Calculated properties

Formula & Space group & System & Functional & Surface energy σ [J m-2] \\
\hline
Rb3Au3Sb2 & R-3m & (01-12) surface, ending in half a plane of RbAu over Rb & r2SCAN+rVV10 & 0.6 \\
(100)-oriented Ga2Ta3 surface & P4/mbm & terminated by half a layer of Ta, with Ga beneath & r²SCAN & 2.6 \\
(010)-oriented Al2Pt2PdZr3Mg surface & Amm2 & terminated by half a layer of MgZrPd, with Al beneath & r²SCAN & 1.9 \\
(101)-oriented BiOS surface & I4/mmm & Bi-terminated, with O beneath & r2SCAN+rVV10 & 0.7 \\